DFT results

compound & symmetry & method & remark & E_mix (ref. HfB2 and VB2, both P6/mmm) [meV/atom] \\
\hline
hafnium vanadium boride HfV2B6 & R-3m, #166 & TPSS & doubtful: it includes the strain energy of another functional's geometry & 78.41 \\